## AgPdAl2O4 in R-3m
r2SCAN results
ωp,min over all directions: 0.02 eV
intraband plasma frequency maximised over crystal directions: 3.40 eV
ωp,a: 3.40 eV
Drude plasma frequency for E ∥ b: 3.40 eV
plasma frequency for light polarized along c: 0.02 eV
RMS Fermi velocity vF,rms: 7.59 10⁵ m/s